Calculated properties

MS-B86bl predicts that Zn substituting for Ir in L10 VIr in P4/mmm (1 in 16) (remark: doubtful: it includes the strain energy of another functional's geometry) has a substitution energy of 0.79 eV. r²SCAN predicts that the (010) surface plane of Cd2CaCs2S4 in C2/m, monoclinic (thickness t = 6.3 Å) (remark: doubtful: the cell's symmetry or starting geometry may have kept it from a lower structure) has a surface energy of 0.58 J/m².